Computed values

Na3Sn2Cl7 [Cmc21] by r2SCAN+rVV10 → NN Sn–Cl separation 2.65 Å, NN Na–Cl separation 2.68 Å
Cu3Ga4 [C2/m] by r2SCAN → NN Cu–Ga separation 2.46 Å, minimum Cu–Cu interatomic distance 2.48 Å